Simulation summary

* cubic BAs (F-43m), Cu on B's site, charge -2, no free-carrier scattering, 1e20 defects/cm³: HSE06 (partly with r2SCAN force constants) + T-matrix and Boltzmann transport (remark: the same calculation in r2SCAN missed its lab check on dopants that give free carriers) defect contribution to the mean phonon scattering rate at 1.5 THz 0.40 ns⁻¹, defect contribution to the mean phonon scattering rate at 2 THz 1.7 ns⁻¹, defect contribution to the mean phonon scattering rate at 3 THz 53 ns⁻¹, defect contribution to the mean phonon scattering rate at 4 THz 110 ns⁻¹, defect contribution to the mean phonon scattering rate at 6 THz 68 ns⁻¹, defect contribution to the mean phonon scattering rate at 8 THz 47 ns⁻¹
* 3C-SiC (F-43m), interstitial Cl, charge +1, no free-carrier scattering, 1e20 defects/cm³: r2SCAN + T-matrix and Boltzmann transport (remark: this method missed its lab check on dopants that give free carriers; the defect's scattering is probably a little low) defect contribution to the mean phonon scattering rate at 2 THz 0.23 ns⁻¹, defect contribution to the mean phonon scattering rate at 3 THz 1.8 ns⁻¹, defect contribution to the mean phonon scattering rate at 4 THz 28 ns⁻¹, defect contribution to the mean phonon scattering rate at 6 THz 74 ns⁻¹, defect contribution to the mean phonon scattering rate at 8 THz 140 ns⁻¹, defect contribution to the mean phonon scattering rate at 12 THz 77 ns⁻¹
* β-Ga2O3 (C2/m), interstitial F, charge -1, no free-carrier scattering, 1e20 defects/cm³: PBEsol (partly with r2SCAN force constants) + T-matrix and Boltzmann transport (remark: the same calculation in r2SCAN missed its lab check on dopants that give free carriers; the defect's scattering is probably a little low; the longest shear waves are probably too slow) defect contribution to the mean phonon scattering rate at 1 THz 0.30 ns⁻¹
* ZnInGaO4 (R3m, no. 160), vanadium incorporated on the Ga sublattice, ordered model, q = +2, n_def = 1×10²⁰ cm⁻³, without phonon-carrier scattering: r2SCAN + T-matrix and Boltzmann transport (remark: this method missed its lab check on dopants that give free carriers; the defect's scattering is probably a little low; the real, disordered material conducts heat much less well) defect contribution to the mean phonon scattering rate at 0.5 THz 0.010 ns⁻¹, defect contribution to the mean phonon scattering rate at 1 THz 0.14 ns⁻¹, defect contribution to the mean phonon scattering rate at 1.5 THz 0.63 ns⁻¹, defect contribution to the mean phonon scattering rate at 2 THz 2.2 ns⁻¹, defect contribution to the mean phonon scattering rate at 3 THz 30 ns⁻¹, defect contribution to the mean phonon scattering rate at 4 THz 38 ns⁻¹
* w-AlN, point defect O_i, net charge +1, 1 unpaired e⁻, 1E20 defects/cc, free-carrier scattering omitted: HSE06 (partly with r2SCAN force constants) + T-matrix and Boltzmann transport (remark: the same calculation in r2SCAN missed its lab check on dopants that give free carriers; the defect's scattering is probably a little low; leaves out scattering by the defect's spin or reorientation) defect contribution to the mean phonon scattering rate at 2 THz 0.33 ns⁻¹, defect contribution to the mean phonon scattering rate at 3 THz 2.2 ns⁻¹, defect contribution to the mean phonon scattering rate at 4 THz 11 ns⁻¹, defect contribution to the mean phonon scattering rate at 6 THz 180 ns⁻¹, defect contribution to the mean phonon scattering rate at 8 THz 120 ns⁻¹, defect contribution to the mean phonon scattering rate at 12 THz 68 ns⁻¹
* cubic In2O3, point defect C_In, C displaced from the C2 In site (C_i–V_In-like), q = +1, without phonon-carrier scattering, 1×10²⁰ defects/cm³: HSE06 (partly with r2SCAN force constants) + T-matrix and Boltzmann transport (remark: the same calculation in r2SCAN missed its lab check on dopants that give free carriers; the defect's scattering is probably a little low; rough, as an atom is too loosely held to be harmonic) defect contribution to the mean phonon scattering rate at 0.5 THz 0.24 ns⁻¹, defect contribution to the mean phonon scattering rate at 1 THz 3.9 ns⁻¹, defect contribution to the mean phonon scattering rate at 1.5 THz 23 ns⁻¹, defect contribution to the mean phonon scattering rate at 2 THz 89 ns⁻¹, defect contribution to the mean phonon scattering rate at 3 THz 150 ns⁻¹, defect contribution to the mean phonon scattering rate at 4 THz 140 ns⁻¹
* zinc blende BN, point defect Y_B, charge state 0, 1×10²⁰ defects per cm³: PBEsol (partly with r2SCAN force constants) + T-matrix and Boltzmann transport (remark: the same calculation in r2SCAN missed its lab check; from a small supercell, whose images affect the defect strongly) defect contribution to the mean phonon scattering rate at 3 THz 9.4 ns⁻¹, defect contribution to the mean phonon scattering rate at 4 THz 400 ns⁻¹, defect contribution to the mean phonon scattering rate at 6 THz 100 ns⁻¹, defect contribution to the mean phonon scattering rate at 8 THz 68 ns⁻¹, defect contribution to the mean phonon scattering rate at 12 THz 110 ns⁻¹, defect contribution to the mean phonon scattering rate at 16 THz 130 ns⁻¹
* diamond (C), point defect N_i, charge state +1, free-carrier scattering neglected, defect concentration 1 × 10²⁰ cm⁻³: PBEsol (partly with r2SCAN force constants) + T-matrix and Boltzmann transport (remark: the same calculation in r2SCAN missed its lab check on dopants that give free carriers; from a small supercell, whose images affect the defect strongly; the force constants are rough) defect contribution to the mean phonon scattering rate at 4 THz 1.2 ns⁻¹, defect contribution to the mean phonon scattering rate at 6 THz 10 ns⁻¹, defect contribution to the mean phonon scattering rate at 8 THz 100 ns⁻¹, defect contribution to the mean phonon scattering rate at 12 THz 150 ns⁻¹, defect contribution to the mean phonon scattering rate at 16 THz 150 ns⁻¹, defect contribution to the mean phonon scattering rate at 24 THz 100 ns⁻¹
* diamond cubic Si (Fd-3m, no. 227), point defect Ag_Si, charge state +1, free-carrier scattering neglected, defect concentration 1 × 10²⁰ cm⁻³: PBEsol (partly with r2SCAN force constants) + T-matrix and Boltzmann transport (remark: the same calculation in r2SCAN missed its lab check on dopants that give free carriers; rough, as its electronic state depends on the k-points; the force constants are rough; sensitive to a small gap between the defect's levels) defect contribution to the mean phonon scattering rate at 1 THz 6.4 ns⁻¹, defect contribution to the mean phonon scattering rate at 1.5 THz 270 ns⁻¹, defect contribution to the mean phonon scattering rate at 2 THz 240 ns⁻¹, defect contribution to the mean phonon scattering rate at 3 THz 200 ns⁻¹, defect contribution to the mean phonon scattering rate at 4 THz 140 ns⁻¹, defect contribution to the mean phonon scattering rate at 6 THz 120 ns⁻¹
* B3 AlAs, point defect Ni_i, charge state 0, 1×10²⁰ defects per cm³: r2SCAN + T-matrix and Boltzmann transport (remark: this method missed its lab check) defect contribution to the mean phonon scattering rate at 0.5 THz 0.016 ns⁻¹, defect contribution to the mean phonon scattering rate at 1 THz 0.37 ns⁻¹, defect contribution to the mean phonon scattering rate at 1.5 THz 3.7 ns⁻¹, defect contribution to the mean phonon scattering rate at 2 THz 51 ns⁻¹, defect contribution to the mean phonon scattering rate at 3 THz 74 ns⁻¹, defect contribution to the mean phonon scattering rate at 4 THz 77 ns⁻¹
* wurtzite ZnO (P63mc), S on O's site, neutral, 1e20 defects/cm³: PBEsol (partly with r2SCAN force constants) + T-matrix and Boltzmann transport (remark: the same calculation in r2SCAN missed its lab check) defect contribution to the mean phonon scattering rate at 1.5 THz 1.6 ns⁻¹, defect contribution to the mean phonon scattering rate at 2 THz 12 ns⁻¹, defect contribution to the mean phonon scattering rate at 3 THz 32 ns⁻¹, defect contribution to the mean phonon scattering rate at 4 THz 26 ns⁻¹
* monoclinic HfO2 (P21/c), Al on Hf's site, charge +1, no free-carrier scattering, 1e20 defects/cm³: PBEsol (partly with r2SCAN force constants) + T-matrix and Boltzmann transport (remark: the same calculation in r2SCAN missed its lab check on dopants that give free carriers; the defect's scattering is probably a little low; the host's anharmonic force constants fit less well than usual; rough, as a distortion around the defect is nearly unstable) defect contribution to the mean phonon scattering rate at 1.5 THz 36 ns⁻¹, defect contribution to the mean phonon scattering rate at 2 THz 97 ns⁻¹, defect contribution to the mean phonon scattering rate at 3 THz 67 ns⁻¹, defect contribution to the mean phonon scattering rate at 4 THz 94 ns⁻¹, defect contribution to the mean phonon scattering rate at 6 THz 110 ns⁻¹, defect contribution to the mean phonon scattering rate at 8 THz 120 ns⁻¹
* zinc blende GaAs (F-43m, no. 216), point defect Fe_i, 1×10^20 uncharged defects per cm³, each with 2 unpaired electrons: HSE06 (partly with r2SCAN force constants) + T-matrix and Boltzmann transport (remark: the same calculation in r2SCAN missed its lab check; leaves out scattering by the defect's spin or reorientation) defect contribution to the mean phonon scattering rate at 0.5 THz 0.026 ns⁻¹, defect contribution to the mean phonon scattering rate at 1 THz 0.53 ns⁻¹, defect contribution to the mean phonon scattering rate at 1.5 THz 4.6 ns⁻¹, defect contribution to the mean phonon scattering rate at 2 THz 31 ns⁻¹, defect contribution to the mean phonon scattering rate at 3 THz 36 ns⁻¹, defect contribution to the mean phonon scattering rate at 4 THz 9.1 ns⁻¹
* beta-Si3N4 (P63/m, no. 176), point defect Fe_Si, defect charge -1, spin moment 5 μB, concentration 1·10²⁰ cm⁻³, neglecting scattering by free electrons and holes: HSE06 (partly with r2SCAN force constants) + T-matrix and Boltzmann transport (remark: the same calculation in r2SCAN missed its lab check on dopants that give free carriers; the defect's scattering is probably a little low; leaves out scattering by the defect's spin or reorientation; this method makes the pure crystal's conductivity far too high) defect contribution to the mean phonon scattering rate at 2 THz 0.71 ns⁻¹, defect contribution to the mean phonon scattering rate at 3 THz 11 ns⁻¹, defect contribution to the mean phonon scattering rate at 4 THz 30 ns⁻¹, defect contribution to the mean phonon scattering rate at 6 THz 200 ns⁻¹, defect contribution to the mean phonon scattering rate at 8 THz 150 ns⁻¹, defect contribution to the mean phonon scattering rate at 12 THz 120 ns⁻¹
* MgO (Fm-3m), Br on O's site, charge +1, no free-carrier scattering, 1e20 defects/cm³: HSE06 (partly with r2SCAN force constants) + T-matrix and Boltzmann transport (remark: the same calculation in r2SCAN missed its lab check on dopants that give free carriers; the defect's scattering is probably a little low) defect contribution to the mean phonon scattering rate at 2 THz 0.70 ns⁻¹, defect contribution to the mean phonon scattering rate at 3 THz 4.1 ns⁻¹, defect contribution to the mean phonon scattering rate at 4 THz 22 ns⁻¹, defect contribution to the mean phonon scattering rate at 6 THz 110 ns⁻¹, defect contribution to the mean phonon scattering rate at 8 THz 190 ns⁻¹, defect contribution to the mean phonon scattering rate at 12 THz 240 ns⁻¹
* diamond-cubic Ge (Fd-3m, no. 227), point defect In_Ge, charge state -1, free-carrier scattering neglected, defect concentration 1 × 10²⁰ cm⁻³: PBEsol (partly with r2SCAN force constants) + T-matrix and Boltzmann transport (remark: the same calculation in r2SCAN missed its lab check on dopants that give free carriers; the host's gap nearly or wholly closes in this functional) defect contribution to the mean phonon scattering rate at 0.5 THz 0.023 ns⁻¹, defect contribution to the mean phonon scattering rate at 1 THz 0.58 ns⁻¹, defect contribution to the mean phonon scattering rate at 1.5 THz 38 ns⁻¹, defect contribution to the mean phonon scattering rate at 2 THz 69 ns⁻¹, defect contribution to the mean phonon scattering rate at 3 THz 39 ns⁻¹, defect contribution to the mean phonon scattering rate at 4 THz 2.8 ns⁻¹
* wurtzite BeO (P63mc, no. 186), point defect H_O, charge state +1, free-carrier scattering neglected, defect concentration 1 × 10²⁰ cm⁻³: HSE06 (partly with r2SCAN force constants) + T-matrix and Boltzmann transport (remark: the same calculation in r2SCAN missed its lab check on dopants that give free carriers; the defect's scattering is probably a little low) defect contribution to the mean phonon scattering rate at 3 THz 0.70 ns⁻¹, defect contribution to the mean phonon scattering rate at 4 THz 2.7 ns⁻¹, defect contribution to the mean phonon scattering rate at 6 THz 93 ns⁻¹, defect contribution to the mean phonon scattering rate at 8 THz 74 ns⁻¹, defect contribution to the mean phonon scattering rate at 12 THz 90 ns⁻¹, defect contribution to the mean phonon scattering rate at 16 THz 100 ns⁻¹
* cubic AlP, point defect H_i, charge state +1, free-carrier scattering neglected, defect concentration 1 × 10²⁰ cm⁻³: HSE06 (partly with r2SCAN force constants) + T-matrix and Boltzmann transport (remark: the same calculation in r2SCAN missed its lab check on dopants that give free carriers; the defect's scattering is probably a little low; rough, as an atom is too loosely held to be harmonic) defect contribution to the mean phonon scattering rate at 1 THz 1.2 ns⁻¹, defect contribution to the mean phonon scattering rate at 1.5 THz 17 ns⁻¹, defect contribution to the mean phonon scattering rate at 2 THz 230 ns⁻¹, defect contribution to the mean phonon scattering rate at 3 THz 94 ns⁻¹, defect contribution to the mean phonon scattering rate at 4 THz 74 ns⁻¹, defect contribution to the mean phonon scattering rate at 6 THz 57 ns⁻¹
* wurtzite GaN (P63mc), vacancy on N's site, charge +1, no free-carrier scattering, 1e20 defects/cm³: PBEsol (partly with r2SCAN force constants) + T-matrix and Boltzmann transport (remark: the same calculation in r2SCAN missed its lab check on dopants that give free carriers; the defect's scattering is probably a little low; a lower structure may have been missed; this charge state may not be the stable one) defect contribution to the mean phonon scattering rate at 1 THz 0.18 ns⁻¹, defect contribution to the mean phonon scattering rate at 1.5 THz 1.3 ns⁻¹, defect contribution to the mean phonon scattering rate at 2 THz 11 ns⁻¹, defect contribution to the mean phonon scattering rate at 3 THz 130 ns⁻¹, defect contribution to the mean phonon scattering rate at 4 THz 43 ns⁻¹, defect contribution to the mean phonon scattering rate at 6 THz 64 ns⁻¹
* ZB InP, point defect C_In, charge state +1, free-carrier scattering neglected, defect concentration 1 × 10²⁰ cm⁻³: r2SCAN + T-matrix and Boltzmann transport (remark: this method missed its lab check on dopants that give free carriers; the defect's scattering is probably a little low) defect contribution to the mean phonon scattering rate at 0.5 THz 0.067 ns⁻¹, defect contribution to the mean phonon scattering rate at 1 THz 1.7 ns⁻¹, defect contribution to the mean phonon scattering rate at 1.5 THz 18 ns⁻¹, defect contribution to the mean phonon scattering rate at 2 THz 52 ns⁻¹, defect contribution to the mean phonon scattering rate at 3 THz 100 ns⁻¹
* zinc blende BP, point defect Ge_P, charge state -1, free-carrier scattering neglected, defect concentration 1 × 10²⁰ cm⁻³: PBEsol (partly with r2SCAN force constants) + T-matrix and Boltzmann transport (remark: the same calculation in r2SCAN missed its lab check on dopants that give free carriers) defect contribution to the mean phonon scattering rate at 1.5 THz 0.081 ns⁻¹, defect contribution to the mean phonon scattering rate at 2 THz 0.29 ns⁻¹, defect contribution to the mean phonon scattering rate at 3 THz 2.3 ns⁻¹, defect contribution to the mean phonon scattering rate at 4 THz 16 ns⁻¹, defect contribution to the mean phonon scattering rate at 6 THz 180 ns⁻¹, defect contribution to the mean phonon scattering rate at 8 THz 82 ns⁻¹
* sapphire (Al2O3), point defect Cu_Al, 1×10^20 uncharged defects per cm³, each with 2 unpaired electrons: HSE06 (partly with r2SCAN force constants) + T-matrix and Boltzmann transport (remark: the same calculation in r2SCAN missed its lab check; leaves out scattering by the defect's spin or reorientation) defect contribution to the mean phonon scattering rate at 2 THz 0.20 ns⁻¹, defect contribution to the mean phonon scattering rate at 3 THz 1.3 ns⁻¹, defect contribution to the mean phonon scattering rate at 4 THz 5.2 ns⁻¹, defect contribution to the mean phonon scattering rate at 6 THz 67 ns⁻¹, defect contribution to the mean phonon scattering rate at 8 THz 85 ns⁻¹, defect contribution to the mean phonon scattering rate at 12 THz 58 ns⁻¹